Q: What does PBEsol give for monoclinic CaY2TiP4 (P2/m, no. 10)?
A: The V/N is 20.2 Å3/atom.

Task: estimate the PET-OMAD-S (machine-learned potential) result for monoclinic Ba2AgIn2 (C2/m, no. 12).
Answer: V/N 31.4 Å3/atom

Q: What does PET-OMAD-S (machine-learned potential) give for tetragonal Ti4NbGa3 (I4/mmm, no. 139)?
A: The V/N is 15.7 Å3/atom.

Task: estimate the rev-vdW-DF2 result for monoclinic Zr3TeSe5 (Cm, no. 8).
Answer: V/N 26.1 Å3/atom